DFT results

HSE06 + SOC predicts that La2MgZnS5 (No. 36) has an electrical conductivity per relaxation time σ/τ of the undoped material at 900 K of 2e-05 ×10¹⁸ per Ω m s.

r2SCAN+rVV10 with HSE06 band edges predicts that sillenite-type Bi12GeO20(100) on hexagonal BeO(11-20) has a VBO (Bi12GeO20 − BeO) of 1.04 eV and a CBO (Bi12GeO20 − BeO) of -5.33 eV.

r2SCAN + SOC gives V4MnRu5 (No. 123) an orbital moment μ_L of Mn for spins parallel to the c axis of 0.016 μB and an orbital contribution to the Mn magnetic moment with spins oriented along the a axis of 0.019 μB.

HSE06 + SOC gives hole transport in Al2GeO5 (No. 63) a Seebeck coefficient α for a doping density of 1e+18/cm³ at 900 K of 884 μV K⁻¹, a Seebeck coefficient α for a doping density of 1e+19/cm³ at 900 K of 686 μV K⁻¹, a Seebeck coefficient α for a doping density of 1e+20/cm³ at 900 K of 488 μV K⁻¹ and a Seebeck coefficient α for a doping density of 1e+21/cm³ at 900 K of 291 μV K⁻¹.

r2SCAN+rVV10 predicts that GdBiOSe2 (No. 129) has an antiferromagnetic ordering temperature of 1.6 K.

DFT (r2SCAN) predicts that Ba8AgAu2 (No. 12) has an EFG tensor eigenvalue V_zz for Ag of -3.92 ×10²¹ V/m², an EFG tensor eigenvalue V_zz for Au of 7.24 ×10²¹ V/m², a (V_xx − V_yy)/V_zz at the Au site of 0.06, an unsigned quadrupole coupling constant (QCC) of Au of 95.8 MHz and a highest nuclear quadrupole resonance frequency of gold of 47.9 MHz.

hybrid DFT (HSE06) gives a defect pair of a C dopant on an O site and an Al dopant on a Si site in alpha-quartz silicon dioxide (remark: Al_Si–C_O(+3) may not be converged) an E_b (isolated defects minus complex) for Fermi level at the valence band maximum of 5.57 eV.

DFT (r2SCAN) gives a neutral vacant Bi site in Sr6BiAl(BO3)6 (No. 148) (Bi-rich) (remark: ends as Sr on Bi's site beside a vacancy of Sr) a ΔM_tot of 1 μB.

r2SCAN+rVV10 with HSE06 band edges predicts that orthorhombic Ca3VN3(100) on cubic antiperovskite Sr3BiN(100) (remark: this method missed its lab check) has a VBO (Ca3VN3 − Sr3BiN) of -0.51 eV.

DFT (r2SCAN) predicts that NbMoIrPt (No. 47) has an EFG tensor eigenvalue V_zz for Pt of -3.39 ×10²¹ V/m² and a (V_xx − V_yy)/V_zz at the Pt site of 0.41.

DFT (r2SCAN) gives a neutral Ag vacancy in Pd5AgP (P4/mmm) (Ag-rich) (remark: ends as Pd on Ag's site beside a vacancy of Pd) an E_f of 1.21 eV.

r2SCAN + SOC predicts that Sc3TaCo4 (Pmmm) has a MAE per unit volume of 0.70 MJ/m³, a MAE of 0.13 meV per magnetic atom, a μ₀H_K of 8.0 T, a magnetic hardness parameter of 4.25 and a BH_max limit of 10 kJ/m³.